Simulation summary

1. CrO₆PdTi [No. 102], at T = 300 K: r2SCAN lattice thermal conductivity along the a axis within a single 100 nm grain 4.7 W/m-K, b-axis lattice thermal conductivity of a single 100 nm grain 4.7 W/m-K, intragrain lattice thermal conductivity along c for a grain size of 100 nm 3.4 W/m-K
2. La3ScO6 [Cmc21]: r2SCAN formation energy per atom -3.70 eV per atom